Calculated properties

Crystal, Symmetry, Theory, Result
AuRu2Nb, #123, r²SCAN, principal component of the electric field gradient at the gold site -0.31 ×10²¹ V/m²; ηQ(Au) 0.00; absolute value of the nuclear quadrupole coupling constant of gold 4.06 MHz; highest NQR transition frequency for Au 2.03 MHz
Sn2IrY3, #62, r²SCAN, principal component of the electric field gradient at the iridium site 40.8 ×10²¹ V/m²; ηQ(Ir) 0.06; absolute value of the nuclear quadrupole coupling constant of iridium 806 MHz; highest NQR transition frequency for Ir 403 MHz
PtTaSi, #62, r²SCAN, principal component of the electric field gradient at the silicon site 0.87 ×10²¹ V/m²
HgRb2Cl4, #11, r2SCAN+rVV10, principal component of the electric field gradient at the mercury site 8.64 ×10²¹ V/m²; ηQ(Hg) 0.50; absolute value of the nuclear quadrupole coupling constant of mercury 80.8 MHz; highest NQR transition frequency for Hg 42.1 MHz
Pt2Ti2Ca, #139, r²SCAN, principal component of the electric field gradient at the platinum site -22.5 ×10²¹ V/m²; ηQ(Pt) 0.00
Pt2Nb5Ta4, #12, r²SCAN, principal component of the electric field gradient at the platinum site 26.5 ×10²¹ V/m²; ηQ(Pt) 0.13
Ag6CaF12, #2, r²SCAN, principal component of the electric field gradient at the calcium site 2.01 ×10²¹ V/m²; ηQ(Ca) 0.11; absolute value of the nuclear quadrupole coupling constant of calcium 1.99 MHz; highest NQR transition frequency for Ca 0.425 MHz
AuAg4Y5, #123, r²SCAN, principal component of the electric field gradient at the gold site -4.17 ×10²¹ V/m²; ηQ(Au) 0.00; absolute value of the nuclear quadrupole coupling constant of gold 55.1 MHz; highest NQR transition frequency for Au 27.6 MHz
Na2HgCdF8, P-1, r²SCAN, principal component of the electric field gradient at the mercury site -10.3 ×10²¹ V/m²; ηQ(Hg) 0.71
CrFeRuGa, Imm2, r²SCAN, principal component of the electric field gradient at the chromium site -2.72 ×10²¹ V/m²; ηQ(Cr) 0.09; absolute value of the nuclear quadrupole coupling constant of chromium 9.85 MHz; highest NQR transition frequency for Cr 4.93 MHz; principal component of the electric field gradient at the iron site 3.97 ×10²¹ V/m²; ηQ(Fe) 0.05
OsLi3O4, #13, r²SCAN, principal component of the electric field gradient at the osmium site 4.77 ×10²¹ V/m²; ηQ(Os) 0.02; absolute value of the nuclear quadrupole coupling constant of osmium 99.2 MHz; highest NQR transition frequency for Os 49.6 MHz
IrNi9Fe2, #123, r²SCAN, principal component of the electric field gradient at the iridium site -5.82 ×10²¹ V/m²; ηQ(Ir) 0.00; absolute value of the nuclear quadrupole coupling constant of iridium 115 MHz; highest NQR transition frequency for Ir 57.4 MHz
TiCo3Ir2Al2, P-4m2, r²SCAN, principal component of the electric field gradient at the iridium site 4.67 ×10²¹ V/m²; ηQ(Ir) 0.36; absolute value of the nuclear quadrupole coupling constant of iridium 92.2 MHz; highest NQR transition frequency for Ir 47.1 MHz
AuNa2AsI6, #146, r2SCAN+rVV10, principal component of the electric field gradient at the gold site 40.6 ×10²¹ V/m²; ηQ(Au) 0.00; absolute value of the nuclear quadrupole coupling constant of gold 538 MHz; highest NQR transition frequency for Au 269 MHz
IrLaBa, #164, r2SCAN+rVV10, principal component of the electric field gradient at the lanthanum site -2.00 ×10²¹ V/m²
Pt2WV, #65, r²SCAN, principal component of the electric field gradient at the platinum site -13.2 ×10²¹ V/m²; ηQ(Pt) 0.06
AuPbNaS2, #13, r2SCAN+rVV10, principal component of the electric field gradient at the gold site -59.3 ×10²¹ V/m²; ηQ(Au) 0.12; absolute value of the nuclear quadrupole coupling constant of gold 785 MHz; highest NQR transition frequency for Au 393 MHz
Pt2HfMg, #63, r²SCAN, principal component of the electric field gradient at the hafnium site -9.94 ×10²¹ V/m²
Sr3Ir2Ga3, Cmcm, r²SCAN, principal component of the electric field gradient at the iridium site -9.78 ×10²¹ V/m²; ηQ(Ir) 0.38; absolute value of the nuclear quadrupole coupling constant of iridium 193 MHz; highest NQR transition frequency for Ir 98.7 MHz
SrZrNbIr2, I-4m2, r²SCAN, principal component of the electric field gradient at the iridium site -24.8 ×10²¹ V/m²; ηQ(Ir) 0.34; absolute value of the nuclear quadrupole coupling constant of iridium 490 MHz; highest NQR transition frequency for Ir 250 MHz
Pd2IrSc8, #12, r²SCAN, principal component of the electric field gradient at the iridium site -14.7 ×10²¹ V/m²; ηQ(Ir) 0.59; absolute value of the nuclear quadrupole coupling constant of iridium 290 MHz; highest NQR transition frequency for Ir 153 MHz
PtCaSrBa2, #123, r²SCAN, principal component of the electric field gradient at the platinum site -7.88 ×10²¹ V/m²; ηQ(Pt) 0.00
V2IrBaO8, #147, r²SCAN, principal component of the electric field gradient at the iridium site 33.5 ×10²¹ V/m²; ηQ(Ir) 0.00
GaPtPd, #62, r²SCAN, principal component of the electric field gradient at the platinum site 6.86 ×10²¹ V/m²; ηQ(Pt) 0.11